{"compound": "RhAl (CsCl prototype), Σ3 (112)[1-10] symmetric tilt grain boundary, Ta on Al site", "system": "most stable site, one solute atom per 0.87 nm²", "method": "r2SCAN", "shortest Ta-Rh distance from the solute [Å]": 2.56, "shortest Ta-Al distance from the solute [Å]": 3.06, "Bader charge of the Ta solute [e]": 1.53, "Voronoi volume of the Ta solute [Å³]": 14.3}